Ba2Nd2Co4O11 [P2/m]; r2SCAN+U; plasma frequency ωp 1.99 eV; rms electron group velocity at EF 4.18 ×10⁵ m/s; λ × ρ0 55.2 ×10⁻¹⁶ Ω m²; lowest Drude plasma frequency 0.13 eV; maximum plasma frequency 2.81 eV; best-axis ρλ 27.1 ×10⁻¹⁶ Ω m²
MnCrB3 [Cmcm]; r2SCAN meta-GGA; plasma frequency ωp 2.98 eV; rms electron group velocity at EF 2.78 ×10⁵ m/s; λ × ρ0 16.9 ×10⁻¹⁶ Ω m²; lowest Drude plasma frequency 1.85 eV; maximum plasma frequency 3.55 eV; best-axis ρλ 11.9 ×10⁻¹⁶ Ω m²
InZnRhNi [Pmmm]; r2SCAN meta-GGA; plasma frequency ωp 4.66 eV; rms electron group velocity at EF 7.07 ×10⁵ m/s; λ × ρ0 16.9 ×10⁻¹⁶ Ω m²; lowest Drude plasma frequency 4.02 eV; maximum plasma frequency 5.67 eV; best-axis ρλ 11.3 ×10⁻¹⁶ Ω m²
Al2AuCu6 [P-1]; r2SCAN meta-GGA; plasma frequency ωp 7.50 eV; rms electron group velocity at EF 10.0 ×10⁵ m/s; λ × ρ0 9.08 ×10⁻¹⁶ Ω m²; lowest Drude plasma frequency 7.26 eV; maximum plasma frequency 7.74 eV; best-axis ρλ 8.66 ×10⁻¹⁶ Ω m²
Bi2GaAu7 [P-4m2]; r2SCAN meta-GGA; plasma frequency ωp 4.51 eV; rms electron group velocity at EF 6.67 ×10⁵ m/s; λ × ρ0 17.4 ×10⁻¹⁶ Ω m²; lowest Drude plasma frequency 3.17 eV; maximum plasma frequency 5.05 eV; best-axis ρλ 14.2 ×10⁻¹⁶ Ω m²
Pd4NiW [C2/c]; r2SCAN meta-GGA; plasma frequency ωp 3.19 eV; rms electron group velocity at EF 2.57 ×10⁵ m/s; λ × ρ0 14.1 ×10⁻¹⁶ Ω m²; lowest Drude plasma frequency 2.58 eV; maximum plasma frequency 3.74 eV; best-axis ρλ 10.7 ×10⁻¹⁶ Ω m²
InPd2Sc2 [Immm]; r2SCAN meta-GGA; plasma frequency ωp 3.99 eV; rms electron group velocity at EF 4.48 ×10⁵ m/s; λ × ρ0 14.9 ×10⁻¹⁶ Ω m²; lowest Drude plasma frequency 2.19 eV; maximum plasma frequency 4.68 eV; best-axis ρλ 10.8 ×10⁻¹⁶ Ω m²
Mo2Ti4Si3C3 [C2/c]; r2SCAN meta-GGA; plasma frequency ωp 3.29 eV; rms electron group velocity at EF 3.39 ×10⁵ m/s; λ × ρ0 16.7 ×10⁻¹⁶ Ω m²; lowest Drude plasma frequency 2.56 eV; maximum plasma frequency 3.67 eV; best-axis ρλ 14.0 ×10⁻¹⁶ Ω m²
PdNiAg2O4 [P2/m]; r2SCAN+U; plasma frequency ωp 0.30 eV; rms electron group velocity at EF 1.60 ×10⁵ m/s; λ × ρ0 982 ×10⁻¹⁶ Ω m²; lowest Drude plasma frequency 0.25 eV; maximum plasma frequency 0.34 eV; best-axis ρλ 784 ×10⁻¹⁶ Ω m²
Cu3Pd4La2 [Cmce]; r2SCAN meta-GGA; plasma frequency ωp 2.97 eV; rms electron group velocity at EF 3.98 ×10⁵ m/s; λ × ρ0 23.5 ×10⁻¹⁶ Ω m²; lowest Drude plasma frequency 2.92 eV; maximum plasma frequency 3.01 eV; best-axis ρλ 22.4 ×10⁻¹⁶ Ω m²
Au3Pt2La3 [Cmcm]; r2SCAN meta-GGA; plasma frequency ωp 2.82 eV; rms electron group velocity at EF 3.92 ×10⁵ m/s; λ × ρ0 25.9 ×10⁻¹⁶ Ω m²; lowest Drude plasma frequency 1.81 eV; maximum plasma frequency 3.53 eV; best-axis ρλ 17.7 ×10⁻¹⁶ Ω m²
AgRuP2O8 [C2/m]; r2SCAN meta-GGA; plasma frequency ωp 0.82 eV; rms electron group velocity at EF 1.86 ×10⁵ m/s; λ × ρ0 150 ×10⁻¹⁶ Ω m²; lowest Drude plasma frequency 0.14 eV; maximum plasma frequency 1.39 eV; best-axis ρλ 52.8 ×10⁻¹⁶ Ω m²